{"compound": "Ba0.5Sr0.5Zr0.5Sn0.5O3/LaLuO3 heterostructure, coherently strained to (001)-oriented Ba0.5Sr0.5Zr0.5Sn0.5O3", "method": "a dielectric-dependent hybrid+SOC", "remark": "this method failed a lab check: barrier for electrons", "ΔEc (LaLuO3 relative to Ba0.5Sr0.5Zr0.5Sn0.5O3) [eV]": 0.933}
{"compound": "In0.3125Al0.6875As/In0.125Al0.875As heterostructure, coherently strained to (001)-oriented GaAs0.75Sb0.25", "method": "HSE06+SOC", "ΔEc (In0.125Al0.875As relative to In0.3125Al0.6875As) [eV]": -0.131, "ΔEv (In0.3125Al0.6875As relative to In0.125Al0.875As) [eV]": 0.107, "theoretical band gap Eg of In0.3125Al0.6875As [eV]": 1.900, "theoretical band gap Eg of In0.125Al0.875As [eV]": 1.875}
{"compound": "Zn0.75Cd0.25S0.0625Se0.3125Te0.625/ZnTe on ZnTe(001)", "method": "HSE06+SOC", "ΔEc (ZnTe relative to Zn0.75Cd0.25S0.0625Se0.3125Te0.625) [eV]": 0.606, "ΔEv (Zn0.75Cd0.25S0.0625Se0.3125Te0.625 relative to ZnTe) [eV]": -0.202, "theoretical band gap Eg of Zn0.75Cd0.25S0.0625Se0.3125Te0.625 [eV]": 1.585, "theoretical band gap Eg of ZnTe [eV]": 1.989}
{"compound": "InAs0.1875P0.8125/In0.4375Ga0.5625As heterostructure, coherently strained to (001)-oriented InP", "method": "HSE06+SOC", "ΔEc (In0.4375Ga0.5625As relative to InAs0.1875P0.8125) [eV]": -0.211, "ΔEv (InAs0.1875P0.8125 relative to In0.4375Ga0.5625As) [eV]": -0.328, "theoretical band gap Eg of InAs0.1875P0.8125 [eV]": 1.166, "theoretical band gap Eg of In0.4375Ga0.5625As [eV]": 0.627}
{"compound": "GaAs0.1875Sb0.8125/In0.625Ga0.375As heterostructure, coherently strained to (110)-oriented InP", "method": "HSE06+SOC", "ΔEc (In0.625Ga0.375As relative to GaAs0.1875Sb0.8125) [eV]": -0.725, "ΔEv (GaAs0.1875Sb0.8125 relative to In0.625Ga0.375As) [eV]": 0.653, "theoretical band gap Eg of GaAs0.1875Sb0.8125 [eV]": 0.625, "theoretical band gap Eg of In0.625Ga0.375As [eV]": 0.553}
{"compound": "NaTaO3/NaTa0.5Nb0.5O3 on SrTiO3(001)", "method": "a dielectric-dependent hybrid+SOC", "remark": "this method failed a lab check: barrier for electrons", "ΔEc (NaTa0.5Nb0.5O3 relative to NaTaO3) [eV]": -0.421}
{"compound": "In0.9375Ga0.0625P/AlAs0.8125P0.1875 on GaAs(001)", "method": "HSE06+SOC", "ΔEc (AlAs0.8125P0.1875 relative to In0.9375Ga0.0625P) [eV]": 0.213, "ΔEv (In0.9375Ga0.0625P relative to AlAs0.8125P0.1875) [eV]": 0.292, "theoretical band gap Eg of In0.9375Ga0.0625P [eV]": 1.454, "theoretical band gap Eg of AlAs0.8125P0.1875 [eV]": 1.959}
{"compound": "SrTiO3/YAl0.25Lu0.75O3 heterostructure, coherently strained to (001)-oriented NdScO3", "method": "a dielectric-dependent hybrid+SOC", "remark": "this method failed a lab check: barrier for electrons", "ΔEc (YAl0.25Lu0.75O3 relative to SrTiO3) [eV]": 2.862}
{"compound": "In0.0625Al0.625Ga0.3125N/GaN heterostructure, coherently strained to (0001)-oriented GaN", "method": "HSE06+SOC", "ΔEc (GaN relative to In0.0625Al0.625Ga0.3125N) [eV]": -0.521, "theoretical band gap Eg of In0.0625Al0.625Ga0.3125N [eV]": 4.174, "theoretical band gap Eg of GaN [eV]": 3.223}
{"compound": "InAs0.5625P0.4375/In0.625Ga0.375As heterostructure, coherently strained to (001)-oriented AlP0.25Sb0.75", "method": "HSE06+SOC", "ΔEc (In0.625Ga0.375As relative to InAs0.5625P0.4375) [eV]": -0.142, "ΔEv (InAs0.5625P0.4375 relative to In0.625Ga0.375As) [eV]": -0.196, "theoretical band gap Eg of InAs0.5625P0.4375 [eV]": 0.744, "theoretical band gap Eg of In0.625Ga0.375As [eV]": 0.407}
{"compound": "Ge/Si0.5Ge0.5 on Ge(110)", "method": "HSE06+SOC", "ΔEc (Si0.5Ge0.5 relative to Ge) [eV]": -0.137, "ΔEv (Ge relative to Si0.5Ge0.5) [eV]": 0.314, "theoretical band gap Eg of Ge [eV]": 0.716, "theoretical band gap Eg of Si0.5Ge0.5 [eV]": 0.893}
{"compound": "KNb0.75Sb0.25O3/BaTiO3 on SrTiO3(001)", "method": "a dielectric-dependent hybrid+SOC", "remark": "this method failed a lab check: barrier for electrons", "ΔEc (BaTiO3 relative to KNb0.75Sb0.25O3) [eV]": 0.549}
{"compound": "CdS0.9375Se0.0625/MgSe on InP(110)", "method": "HSE06+SOC", "ΔEc (MgSe relative to CdS0.9375Se0.0625) [eV]": 1.207, "ΔEv (CdS0.9375Se0.0625 relative to MgSe) [eV]": 0.299, "theoretical band gap Eg of CdS0.9375Se0.0625 [eV]": 2.028, "theoretical band gap Eg of MgSe [eV]": 3.533}
{"compound": "Zn0.1875Cd0.8125S/Al0.5625Ga0.4375As0.75P0.25 heterostructure, coherently strained to (110)-oriented Ge", "method": "HSE06+SOC", "remark": "this method failed a lab check: barrier for electrons", "ΔEc (Al0.5625Ga0.4375As0.75P0.25 relative to Zn0.1875Cd0.8125S) [eV]": 0.837}
{"compound": "Cd0.375Mg0.625S0.25Se0.75/Zn0.75Mg0.25Se0.3125Te0.6875 heterostructure, coherently strained to (001)-oriented InP", "method": "HSE06+SOC", "ΔEc (Zn0.75Mg0.25Se0.3125Te0.6875 relative to Cd0.375Mg0.625S0.25Se0.75) [eV]": 0.443, "ΔEv (Cd0.375Mg0.625S0.25Se0.75 relative to Zn0.75Mg0.25Se0.3125Te0.6875) [eV]": -1.174, "theoretical band gap Eg of Cd0.375Mg0.625S0.25Se0.75 [eV]": 2.695, "theoretical band gap Eg of Zn0.75Mg0.25Se0.3125Te0.6875 [eV]": 1.963}
{"compound": "CaHf0.25Sn0.75O3/SrSnO3 on CaHf0.25Sn0.75O3(001)", "method": "a dielectric-dependent hybrid+SOC", "remark": "this method failed a lab check: barrier for electrons", "ΔEc (SrSnO3 relative to CaHf0.25Sn0.75O3) [eV]": -1.226}